First-principles data

r2SCAN+rVV10, averaged at 300 K predicts that Hg2WO4 (space group C2/c) has a mean hole mass of 0.86 mₑ.
r2SCAN, averaged at 300 K gives hexagonal LiZnSb (space group P63mc) a mean hole mass of 0.24 mₑ.
r2SCAN+rVV10, averaged at 300 K predicts that RbSnIBr2 (space group P4/mbm) has a mean hole mass of 0.10 mₑ.
a calculation of effective masses (r2SCAN on HSE06+D3's structure, without spin-orbit coupling) predicts that ThZrSe6 (space group Pm) has a mean hole mass of 0.93 mₑ, a hole mass in the lightest direction of 0.40 mₑ, a hole mass in the heaviest direction of 16.33 mₑ, a density-of-states mass of the holes of 2.94 mₑ, a holes' distance to the next band at their edge of 0.42 eV and a holes' least distance to the next band, among the states near their edge of 0.14 eV.